PBEsol predicts that rhombohedral LiMgZnMn3O8 [R3m, #160] has a crystal density of 4.723 g/cm3, a nearest-neighbor distance averaged over all atoms of 1.916 Å, a length of lattice vector a of 5.721 Å, a lattice constant c of 14.49 Å, an average nearest-neighbor distance around Mg (CN = 4) of 2.028 Å and an average nearest-neighbor distance around Zn (CN = 4) of 1.951 Å.

r2SCAN predicts that the (0001) surface of corundum-type In2O3 [R-3c] (7.3 Å film) has a nearest-neighbor distance averaged over all atoms of 2.067 Å, a vertical distance between the film's topmost and bottommost nuclei of 4.948 Å and a smallest interatomic separation of 1.990 Å.

In experiments on Al (fcc, Fm-3m), the work function is 4.08 eV. PBE gives the (0001) facet of dhcp Al (thickness t = 16.5 Å) a workfunction of 4.09 eV.

When the (001) surface of MgO (Fm-3m) is measured, the surface energy is 1.2 J/m² ((001) face, extrapolated to 0 K, cleavage or contact angle). PBE predicts that the (001) surface of MgO [Fm-3m] (10.5 Å film) (remark: doubtful: it includes the strain energy of another functional's geometry) has a surface energy σ of 0.84 J/m^2.

HSE06 gives GaAl2As3 [P3m1] (under +1% of biaxial strain in the (0001) plane ({111} on the underlying cubic axes)) a calculated widest band gap in the vicinity of the Fermi level of 1.841 eV and a calculated energy of the lowest unoccupied state relative to the highest occupied state of 1.841 eV.

r2SCAN gives orthorhombic Na3PN2O6 [Imm2, #44] an average electron effective mass of 2.26 m_0.

r2SCAN+D3(BJ) gives the (010) facet of monoclinic Ga3AlN2P2 [Cm, #8] (thickness t = 3.5 Å) a CBM depth below vacuum of 3.15 eV.

LDA gives a Nb substitutional on Hf (Nb(Hf)) (site 2 of 2) in tetragonal Hf2GeSiO8 [I-4, #82] (1 out of 4) a cell spin magnetic moment of 1 Bohr magnetons and a maximum local spin moment of 0.711 Bohr magnetons.

PBE+D3(BJ) predicts that a 2D sheet of rhombohedral InGaSeTe [R3m, #160] (3-layer) has a nearest-neighbor distance averaged over all atoms of 2.635 Å, a thickness between the outermost atoms of 21.77 Å and an average spacing between neighboring layers of 8.274 Å.

LDA predicts that the (11-20) surface of PbSnSSe [R3m] (6.4 Å film) has a CBM depth below vacuum of 4.35 eV.

MS2 predicts that a sheet of SnGeSe4 [C2/m] (1 layer) has a calculated band gap of 0.41 eV.

PBE+D4 gives P substituting for O in RbTlO [P4/nmm] (1 in 8) a maximum local spin moment of 0.477 Bohr magnetons.

PBEsol predicts that the (100) facet of orthorhombic CrCoCu [Imm2, #44] (thickness t = 6.2 Å) (remark: doubtful) has a surface energy σ of 2.95 J/m^2.

PBE predicts that the (110) facet of orthorhombic GeSiO4 [C222_1, #20] (thickness t = 5.1 Å) has a valence band maximum below the vacuum level of 8.41 eV.

PET-OMat-S (machine-learned potential) predicts that SnSiGe2 [P31m] has a formation enthalpy of 0.09 eV atom⁻¹.

PBE gives a Ge substitutional on Si (Ge(Si)) (next to 2 Ir, 3 Ni and 1 Pt) in monoclinic IrPtNi2Si4 [Pm, #6] (6.25% Ge doping) a DOS within ~0.4 eV of EF of 0.300 states/eV per atom.

PBE predicts that orthorhombic Al4P3As [Amm2, #38] has a length of lattice vector a of 3.936 Å, a lattice constant b of 7.873 Å, a lattice constant c of 11.13 Å, a crystal density of 2.655 g/cm3, a nearest-neighbor distance averaged over all atoms of 2.398 Å and an average nearest-neighbor distance around P (CN = 4) of 2.398 Å.

PBE gives monoclinic Sc3InN4 [C2/m, #12] an average volume per atom of 11.9 Å³/atom.

PW91 predicts that tetragonal RbK2AuO [P4/mmm, #123] has a Debye characteristic temperature from elastic data of 173.8 K.

LDA gives a 2D sheet of monoclinic NbMoSe4 [Cm, #8] (layer number N = 1) a workfunction of 5.76 eV.

Measurements on TiN (Fm-3m) find a shear modulus of 176.2 GPa, a Young's modulus of 440 GPa, a C11 of 631 GPa (cubic), a C12 of 165 GPa (cubic) and a C44 of 163 GPa (cubic). PBEsol predicts that TiN has a DOS within ~0.4 eV of EF of 0.392 states/eV per atom, a G_Hill of 207.4 GPa, a Young's modulus (Voigt–Reuss–Hill average) of 506.4 GPa, an elastic tensor component C11 of 663.5 GPa, an elastic tensor component C12 of 122.2 GPa and an elastic tensor component C44 of 173.4 GPa.

HSE06 predicts that a Ca substitutional on Y (Ca(Y)) in trigonal LaYO3 [P3m1, #156] (25% Ca doping) has a calculated widest band gap in the vicinity of the Fermi level of 5.114 eV, a calculated energy of the lowest unoccupied state relative to the highest occupied state of 0.000 eV, a cell spin magnetic moment of 0.998 Bohr magnetons and a maximum local spin moment of 0.274 Bohr magnetons.

PBEsol gives the (11-20) facet of hexagonal CoCu [P-6m2, #187] (thickness t = 6.1 Å) a surface energy σ of 2.33 J/m^2.

In the lab, bulk Ir (fcc, Fm-3m) shows a band gap of 0 eV (a metal, no gap). optB86b-vdW predicts that the (001) facet of Ir (thickness t = 7.7 Å) has a calculated band gap of 0.00 eV.